Simulation summary

the reaction CHCHO* → HCO* + CH* on Ir(100); harmonic transition-state theory on rev-vdW-DF2 (remark: this method missed its lab check on barriers); log10 of the forward rate coefficient in s⁻¹ at 200 °C: 3.1; log10 of the forward rate coefficient in s⁻¹ at 300 °C: 4.8; log10 of the forward rate coefficient in s⁻¹ at 400 °C: 6.1; log10 of the reverse reaction rate per site in s⁻¹ at unit coverages and 300 °C: -1.4
elementary step CH3OH* → CH2OH* + H* on CO-covered Ru(0001) with 5.9 preadsorbed CO per nm², in-plane cell area 1.02 nm²; harmonic transition-state theory on r²SCAN+rVV10//rev-vdW-DF2 (remark: the same calculation in rev-vdW-DF2 missed its lab check on clean surfaces' barriers); log10 of the forward rate coefficient in s⁻¹ at 200 °C: 5.2; log10 of the forward rate coefficient in s⁻¹ at 300 °C: 6.5; log10 of the forward rate coefficient in s⁻¹ at 400 °C: 7.3; log10 of the reverse reaction rate per site in s⁻¹ at unit coverages and 300 °C: 4.6
reaction CHCCHCHCHCC* + O* → CCCHCHCHCC* + OH* on the Rh(100) surface; harmonic transition-state theory on r²SCAN+rVV10//rev-vdW-DF2 (remark: the same calculation in rev-vdW-DF2 missed its lab check on barriers); log10 of the forward rate constant in site⁻¹ s⁻¹ at 200 °C and unit coverages: -1.2; log10 of the forward rate constant in site⁻¹ s⁻¹ at 300 °C and unit coverages: 1.3; log10 of the forward rate constant in site⁻¹ s⁻¹ at 400 °C and unit coverages: 3.0; log10 of the reverse reaction rate per site in s⁻¹ at unit coverages and 300 °C: 3.2